DFT results

compound & system & method & remark & minimum segregation energy over all sites, relative to a substitutional site in bulk Mo (negative if bound) [eV] \\
\hline
Fe at the Σ5 (210)[001] symmetric tilt grain boundary in bcc Mo & one solute atom per 0.89 nm² & r2SCAN & this method missed its lab check & -0.61 \\